Within DFT-HSE06, a vacancy of N next to interstitial H in wurtzite AlN (P63mc) (charge -1, spin 1/2, about C1 symmetry, nucleus: Al with 3 N at 1.90 to 1.92 Å, with the most spin) is found to have a quadrupole coupling eQVzz/h of ²⁷Al of -3.32 MHz, a field-gradient asymmetry η of 0.52, a net spin on the atom (in its Voronoi cell) of 0.182 electrons, a net s spin on the atom (in its PAW sphere) of 0.028 electrons, a net p spin on the atom (in its PAW sphere) of 0.040 electrons and a net d spin on the atom (in its PAW sphere) of 0.006 electrons.
Within DFT-HSE06, the O self-interstitial (Oᵢ) in alpha-alumina (R3̄c) (charge -1, spin 1/2, about C2 symmetry, nucleus: Al with 6 O at 1.86 to 1.99 Å, 2.78 Å from the atom with the most spin, mean of 2 alike) (remark: this charge is never the stable one; the sign means little, as η is near 1) is found to have a quadrupole coupling eQVzz/h of ²⁷Al of -1.23 MHz and a field-gradient asymmetry η of 0.91.